gas-phase ion-pair formation e⁻ + In(acac) → In⁺ + acac⁻ + e⁻, acac: acetylacetonato by B2GP-PLYP-D3(BJ)//ωB97X-D3(BJ) (remark: not checked against measurements) -> thermodynamic energy threshold E_thr at 0 K 6.96 eV
EI fragmentation V(NH2)3 + e⁻ → [NH2]⁺ + V(NH2)2 + 2e⁻ (gas phase) by PBE0-D3(BJ)//ωB97X-D3(BJ) (remark: not checked against measurements) -> thermodynamic energy threshold E_thr at 0 K 14.44 eV
dissociative ionization of gaseous GaCl2(NH3) to GaCl2⁺ + NH3 + 2e⁻ by electron impact by PBE0-D3(BJ)//ωB97X-D3(BJ) (remark: not checked against measurements) -> thermodynamic energy threshold E_thr at 0 K 9.11 eV
the gas-phase dissociative electron attachment e⁻ + SnMe3(SiH3) → SnMe2(SiH3)⁻ + CH3 by PBE0-D3(BJ)//ωB97X-D3(BJ) (remark: not checked against measurements) -> thermodynamic energy threshold E_thr at 0 K 0.98 eV
gas-phase dissociative electron attachment e⁻ + c-C4F6 → C4F5 (SMILES F[C]1C(F)=C(F)C1(F)F) + F⁻, parent molecule: hexafluorocyclobutene by CCSD(T)//ωB97X-D3(BJ) (remark: not checked against measurements) -> thermodynamic energy threshold E_thr at 0 K 1.63 eV
electron-impact dissociative attachment of RuCl3Br gas forming RuCl2Br and Cl⁻ by B2GP-PLYP-D3(BJ)//ωB97X-D3(BJ) (remark: not checked against measurements; a ground state's spin is unsure) -> thermodynamic energy threshold E_thr at 0 K -0.86 eV
gas-phase ion-pair formation e⁻ + SiMe3(SH) → SiMe3⁺ + SH⁻ + e⁻ by CCSD(T)//ωB97X-D3(BJ) (remark: not checked against measurements) -> thermodynamic energy threshold E_thr at 0 K 8.04 eV
gas-phase dissociative electron attachment e⁻ + AsH(NMe2) → As(NMe2)⁻ + H by CCSD(T)//ωB97X-D3(BJ) (remark: not checked against measurements) -> thermodynamic energy threshold E_thr at 0 K 2.05 eV
dissociative ionization of gaseous HfF4(OH2) to HfF4⁺ + H2O + 2e⁻ by electron impact by ωB97M-V//ωB97X-D3(BJ) (remark: not checked against measurements) -> thermodynamic energy threshold E_thr at 0 K 14.79 eV
appearance of O⁺ from gaseous Ta(O)H under electron impact (co-products: TaH + 2 e⁻) by B2GP-PLYP-D3(BJ)//ωB97X-D3(BJ) (remark: not checked against measurements; includes a large, rough spin-orbit shift; a ground state's spin is unsure) -> thermodynamic energy threshold E_thr at 0 K 21.82 eV
the gas-phase dissociative ionization e⁻ + AsN → As + N⁺ + 2 e⁻, parent molecule: arsenic mononitride by CCSD(T)//ωB97X-D3(BJ) -> thermodynamic energy threshold E_thr at 0 K 19.25 eV
the gas-phase dissociative ionization e⁻ + IrMeF → IrF + CH3⁺ + 2 e⁻ by r²SCAN-D4//ωB97X-D3(BJ) (remark: not checked against measurements; includes a large, rough spin-orbit shift; a ground state's spin is unsure) -> thermodynamic energy threshold E_thr at 0 K 12.93 eV
electron-impact dissociative attachment of IrOI2 gas forming IrOI and I⁻ by B2GP-PLYP-D3(BJ)//ωB97X-D3(BJ) (remark: not checked against measurements; a ground state's spin is unsure) -> thermodynamic energy threshold E_thr at 0 K -0.39 eV
gas-phase dissociative electron attachment e⁻ + AlMe2(OSiH3) → AlMe(OSiH3)⁻ + CH3 by ωB97M-V//ωB97X-D3(BJ) (remark: not checked against measurements) -> thermodynamic energy threshold E_thr at 0 K 2.30 eV
the gas-phase dissociative ionization e⁻ + SiH2(OH) → SiH(OH) + H⁺ + 2 e⁻ by PBE0-D3(BJ)//ωB97X-D3(BJ) (remark: not checked against measurements) -> thermodynamic energy threshold E_thr at 0 K 16.08 eV
the gas-phase dissociative ionization e⁻ + SbCl2(NMe2) → SbCl2⁺ + NMe2 + 2 e⁻ by PBE0-D3(BJ)//ωB97X-D3(BJ) (remark: not checked against measurements) -> thermodynamic energy threshold E_thr at 0 K 10.62 eV
reaction RuClBr2(g) + e⁻ → RuClBr⁺(g) + Br⁻(g) + e⁻ by PBE0-D3(BJ)//ωB97X-D3(BJ) (remark: not checked against measurements) -> thermodynamic energy threshold E_thr at 0 K 8.20 eV
gas-phase ion-pair formation e⁻ + CoCp(PH3) → Co(PH3)⁺ + Cp⁻ + e⁻ by ωB97M-V//ωB97X-D3(BJ) (remark: not checked against measurements) -> thermodynamic energy threshold E_thr at 0 K 7.80 eV
appearance of O⁺ from gaseous MoO2Br under electron impact (co-products: MoOBr + 2 e⁻) by B2GP-PLYP-D3(BJ)//ωB97X-D3(BJ) (remark: not checked against measurements) -> thermodynamic energy threshold E_thr at 0 K 20.15 eV
gas-phase ion-pair formation e⁻ + Y(vinyl)Cl2 → Y(vinyl)Cl⁺ + Cl⁻ + e⁻ by B2GP-PLYP-D3(BJ)//ωB97X-D3(BJ) (remark: not checked against measurements) -> thermodynamic energy threshold E_thr at 0 K 7.83 eV
the gas-phase ion-pair formation e⁻ + LaHCl2 → LaHCl⁺ + Cl⁻ + e⁻ by PBE0-D3(BJ)//ωB97X-D3(BJ) (remark: not checked against measurements) -> thermodynamic energy threshold E_thr at 0 K 7.54 eV
reaction AsF3(g) + e⁻ → AsF2⁺(g) + F⁻(g) + e⁻ by CCSD(T)//ωB97X-D3(BJ) (remark: not checked against measurements) -> thermodynamic energy threshold E_thr at 0 K 10.72 eV
the gas-phase dissociative electron attachment e⁻ + TaOCl3 → TaCl3 + O⁻ by PBE0-D3(BJ)//ωB97X-D3(BJ) (remark: not checked against measurements; a ground state's spin is unsure) -> thermodynamic energy threshold E_thr at 0 K 6.63 eV
the gas-phase ion-pair formation e⁻ + Ga(allyl)Me2 → GaMe2⁺ + allyl⁻ + e⁻ by CCSD(T)//ωB97X-D3(BJ) (remark: not checked against measurements) -> thermodynamic energy threshold E_thr at 0 K 8.13 eV